PBEsol on HSE06 geometries predicts that the niobium-vacancy pair (NbZr–VO) in m-ZrO2 (charge -1, spin 1, on the O site with 4 Zr at a mean 2.21 Å, about C1 symmetry, nucleus: Zr with 6 O at 2.01 to 2.32 Å, 3.3 Å from the atom with the most spin) has a Voronoi atomic spin population ρ of 0.014 electrons.

HSE06 predicts that Si on C's site next to interstitial O in 4H-SiC (P63mc) (4H polytype, charge +1, spin 1/2, on the quasi-cubic site of C, about C1 symmetry, nucleus: Si with 4 C at 1.87 to 1.89 Å, 4.63 Å from the atom with the most spin) (remark: this charge is never the stable one) has a Voronoi atomic spin population ρ of 0.044 electrons, an atomic s spin population ρs (PAW sphere) of 0.006 electrons, an integrated p spin density inside the atomic PAW sphere of 0.018 electrons and a d-orbital spin population in the atom's PAW sphere of 0.007 electrons.

r2SCAN on HSE06 geometries gives the nitrogen-zirconium pair (NO–ZrHf) in monoclinic HfO2 (P21/c) (charge +2, spin 1/2, on the O site with 3 Hf at a mean 2.08 Å, about C1 symmetry, nucleus: Hf with 7 O at 2.03 to 2.26 Å, 3.1 Å from the atom with the most spin) a Voronoi atomic spin population ρ of 0.011 electrons.

r2SCAN on HSE06 geometries gives substitutional rhenium on the silicon site (ReSi) in zinc blende SiGe (F-43m) (an ordered alloy, charge +1, spin 1, about Td symmetry, nucleus: Si with 4 Ge at 2.40 to 2.41 Å, 3.96 Å from the atom with the most spin, mean of 12 alike) a Voronoi atomic spin population ρ of 0.024 electrons.